DFT results

PBE run on Heusler Rh₂TiSn finished: magnetic moment per atom = 0.00 μB per atom